| crystal | symmetry | case | theory | remark | result |
|---|---|---|---|---|---|
| SnZrCa2PN3 | Pm | - | HSE06 | doubtful: it includes the strain energy of another functional's geometry | enthalpy of formation -0.8 eV per atom |
| BiSc5Te4 | Immm | (010) surface, film 8.8 angstroms in thickness | PBEsol | - | density of electronic states g(E) within roughly 0.2 eV on either side of the Fermi level 0.624 states/eV per atom |
| MoCo4Pt | F-43m | neutral Pt vacancy, 24-atom cell | PBEsol | - | density of electronic states g(E) within roughly 0.4 eV on either side of the Fermi level 1.448 states/eV per atom; near-EF spin polarization -43.99 %; total magnetic moment per cell 11.96 μ_B; largest local spin magnetic moment μ_spin 0.925 μ_B |
| Ir3Fe | Pm-3m | substitutional Au impurity at the Fe site, 1 of 8 replaced | HSE06 | doubtful: it includes the strain energy of another functional's geometry | substitutional energy 2.0 eV |
| GaIn2BNP3 | P1 | - | HSE06 | - | calculated E_gap 0.8 eV |
| SrIrZn2 | P63/mmc | (10-10) surface, 11.2 Å film | HSE06 | doubtful: it includes the strain energy of another functional's geometry | surface formation energy 1.0 J m-2 |
| AgBS2 | - | thin (100)-oriented layer, slab thickness of about 13 Å, indexed in the ordered cell, S atoms nearest the surface replaced with Te | LDA | - | calculated direct gap Eg,dir 1.201 eV |
| Al8Fe4Ca | I4/mmm | neutral Al vacancy defect (10-fold site), calculated in a cell of 26 atoms | r²SCAN | - | average outward relaxation of the first-neighbor shell around the defect -0.040 Å; maximum change in position of a host atom 0.163 Å |
| Cu3Ni3Co11Fe | P3 | distant dopant pair | HISS | doubtful: it includes the strain energy of another functional's geometry | pair interaction energy (negative = attractive) -0.218 eV |
| Zn5Ag4 | I4/mmm | substitutional Ni impurity at the Zn site (next to 4 Ag and 8 Zn), 1 of 15 replaced | PET-OMat-S (machine-learned potential) | - | substitutional energy 0.0 eV |
| NiBaO3 | P6_3mc | (11-20) surface, film 11.2 angstroms in thickness | HSE06 | - | calculated E_gap 2.7 eV |
| InNb5 | P4/mmm | - | LDA | - | density of electronic states g(E) within roughly 0.4 eV on either side of the Fermi level 0.856 states/eV per atom |
| Cd3ZnSTe3 | Amm2 | neutral Te vacancy (next to 4 Cd), 32-atom cell, from the pure elements | r²SCAN | - | energy of formation 1.8 eV |
| B20 RuSi | - | substitutional Br impurity at the Si site, 1 of 16 replaced | LAK | doubtful: it includes the strain energy of another functional's geometry | substitutional energy 5.1 eV |
| ZrIBr2 | Amm2 | substitutional Se impurity at the Br site (site 1 of 3), 1 of 16 replaced | r²SCAN+rVV10 | - | calculated E_LUMO − E_HOMO 0.000 eV |
| monoclinic NbAlO4 | C2/m | substitutional Ir impurity at the Nb site, 16.7% Ir-doped | BEEF-vdW | - | total magnetic moment per cell 2.002 μ_B; largest local spin magnetic moment μ_spin 1.031 μ_B |